| crystal | system | functional | remark | result |
|---|---|---|---|---|
| OH-terminated m-HfO₂(-111) (terminal OH: 2.3 nm⁻², bridging OH: 2.3 nm⁻²) | F atom (bonded to S, and to Hf of the surface) of intact adsorbed SF6, adsorption density 0.76 nm⁻² | r2SCAN ΔSCF on r2SCAN+rVV10 geometries | its lab check passed, but had no case like this; less sure, as electrons probably drifted into a level that the hole pulls down | EB(F 1s) (adsorbate-free surface E_vac = 0, calibrated to one experimental line) 693.84 eV |
| hydroxylated bixbyite In₂O₃(111) [3.4 bridging OH nm⁻², 0.6 OH nm⁻² → Cl] | surface unit cell of 1.78 nm² | r2SCAN+rVV10 | - | mean net atomic charge (Bader) of added Cl with 2 In neighbours -0.69 e; d(Cl-In), mean for added Cl bonded to 2 In 2.711 Å |
| amorphous InGaZnO_x (In/Ga/Zn molar ratio 1/1/2) | O atom (bonded to 2 In and 2 Zn at 1.92 to 2.24 Å), sample 2, generated by quenching, no defect introduced | r²SCAN | such values missed their lab check; a learned potential made the glass | C_Q (e²qQ/h) of ¹⁷O -1.57 MHz; EFG asymmetry parameter η 0.49 |
| free-standing (001) slab of polar orthorhombic (Pca21) ZrO₂ with 6 cation layers | polar axis along c, N-for-O substitution on the positive face and H⁺ adsorption on the negative face, 1 of each per 27 Å² cell | HSE06 on r2SCAN+rVV10 geometries | not checked against measurements; rough, as the bare film leaves this phase | E(modified film + released H₂O) − E(bare film + consumed NH₃), per pair of charges added to the faces 2.318 eV |